Computed values

NaCl-type zinc monosulfide was studied in r²SCAN (remark: doubtful: it includes the strain energy of another functional's geometry), where its energy relative to the P63mc structure equals 315.3 meV/atom.